Simulation summary

With LDA on r²SCAN+rVV10 geometries, we obtain for the 180° domain wall on (31-40) in wurtzite MgTe (an IDB* with a kink every 3½ cells, whose step moves those kinks, at -3% biaxial strain across the polar axis) (remark: not checked against measurements) a DW energy of 102.8 mJ/m² and a domain-wall motion barrier per unit wall area of 51.1 mJ/m².
With PBEsol on r²SCAN+rVV10 geometries, we obtain for w-Zn0.917Ca0.083O with a 180° domain wall on (10-10) (the zigzag inversion boundary IDB*, one random arrangement of 216 sites) (remark: not checked against measurements) a DW energy of 129 mJ/m² and an average activation energy per unit wall area for moving a flat domain wall by one step of 220 mJ/m².
Calculations on the 180° domain wall on (010) in polar orthorhombic (Pca21) HfO2 (with the tetragonal pattern reversed and the polar layers in register, which is locally Pbca, at -3% biaxial strain across the polar axis) with LDA on r²SCAN+rVV10 geometries (remark: not checked against measurements) yield a DW energy of -95.3 mJ/m² and a barrier to translate the whole wall by one step with each O remaining in its original cation tetrahedron of 441.9 mJ/m².
Calculations on w-ZnO with a 180° domain wall on (11-20) (the armchair inversion boundary, at +4% biaxial strain across the polar axis) with r²SCAN+rVV10 (remark: not checked against measurements) yield a DW energy of 148.6 mJ/m², a domain-wall motion barrier per unit wall area of 64.7 mJ/m², a threshold field for barrier-free displacement of the whole domain wall at 0 K of 8.9 MV/cm and a polarization jump across the domain wall of 133.6 μC cm⁻².
Calculations on the 180° domain wall on (31-40) in wurtzite CuBr (an IDB* with a kink every 3½ cells, whose step moves those kinks) with LDA on r²SCAN+rVV10 geometries (remark: not checked against measurements; the cell's two walls may interact) yield a DW energy of 8.7 mJ/m² and a domain-wall motion barrier per unit wall area of 39.6 mJ/m².
With LDA on r²SCAN+rVV10 geometries, we obtain for w-Zn0.583Mg0.417O with a 180° domain wall on (10-10) (the zigzag inversion boundary IDB*, one random arrangement of 216 sites) (remark: not checked against measurements) a DW energy of 172 mJ/m² and an average activation energy per unit wall area for moving a flat domain wall by one step of 221 mJ/m².
With LDA on r²SCAN+rVV10 geometries, we obtain for the 180° domain wall on (11-20) in wurtzite InN (the armchair inversion boundary, at +2% biaxial strain across the polar axis) (remark: not checked against measurements; one structure has almost no gap) a DW energy of 231.7 mJ/m² and a domain-wall motion barrier per unit wall area of 168.5 mJ/m².
With HSE06 on r²SCAN+rVV10 geometries, we obtain for w-BeO with a 180° domain wall on (10-10) (the zigzag inversion boundary IDB*, at -4% biaxial strain across the polar axis) (remark: not checked against measurements) a DW energy of 245.5 mJ/m² and a domain-wall motion barrier per unit wall area of 671.2 mJ/m².
With LDA on r²SCAN+rVV10 geometries, we obtain for the (110)-oriented 180° domain wall in tetragonal PbTiO3 (with a and b clamped to SrTiO3) (remark: not checked against measurements) a DW energy of 166.9 mJ/m².
Calculations on the 180° domain wall on (11-20) in wurtzite Al0.417Ga0.583N (the armchair inversion boundary, one random arrangement of 240 sites) with LDA on r²SCAN+rVV10 geometries (remark: not checked against measurements) yield a DW energy of 361 mJ/m² and an average activation energy per unit wall area for moving a flat domain wall by one step of 326 mJ/m².
Calculations on the 180° domain wall on (100) in polar orthorhombic (Pca21) ZrO2 (with the tetragonal pattern kept and the polar layers in register, strained across the polar axis by 0% along a and +1.5% along b) with LDA on r²SCAN+rVV10 geometries (remark: not checked against measurements) yield a DW energy of 186.5 mJ/m² and a barrier to translate the whole wall by one step with each O remaining in its original cation tetrahedron of 76.3 mJ/m².
Calculations on the (11-20) 180° domain wall in R3c LiNb0.864Ta0.136O3 (the Y wall, one random arrangement of 220 sites) with HSE06 on r²SCAN+rVV10 geometries (remark: not checked against measurements) yield a DW energy of 161 mJ/m² and an average activation energy per unit wall area for moving a flat domain wall by one step of 37 mJ/m².
With r²SCAN+rVV10, we obtain for the 180° domain wall on (10-10) in wurtzite BN (the zigzag inversion boundary IDB*) (remark: not checked against measurements) a DW energy of 835.9 mJ/m² and a polarization jump across the domain wall of 426.3 μC cm⁻².
With r²SCAN+rVV10, we obtain for the (010) 180° domain wall in orthorhombic Pca21 Hf0.125Zr0.875O2 (with the tetragonal pattern kept and the polar layers in register, one random arrangement of 216 sites) (remark: not checked against measurements; a lower form on the path isn't counted) a DW energy of 341 mJ/m² and a mean barrier for the wall to move one step, held flat (with oxygen staying in its cation tetrahedron) of 19 mJ/m².
With r²SCAN on r²SCAN+rVV10 geometries, we obtain for w-Ga0.685Sc0.315N with a 180° domain wall on (10-10) (the zigzag inversion boundary IDB*, one random arrangement of 216 sites) (remark: not checked against measurements) a DW energy of 206 mJ/m² and an average activation energy per unit wall area for moving a flat domain wall by one step of 344 mJ/m².
With LDA on r²SCAN+rVV10 geometries, we obtain for w-Al0.574Zn0.213Ti0.213N with a 180° domain wall on (10-10) (the zigzag inversion boundary IDB*, one random arrangement of 216 sites) (remark: not checked against measurements) a DW energy of 207 mJ/m².